First-principles data

Crystal	Symmetry	Case	Theory	Result
tetragonal ordered CsCl0.5Br0.5	P4/mmm	-	r2SCAN	hole mass (harmonic mean over directions) 1.177 m_e
rutile SnO2	P42/mnm	+2% biaxial strain in the (001) plane	PBE	strain normal to the (001) plane -1.247 %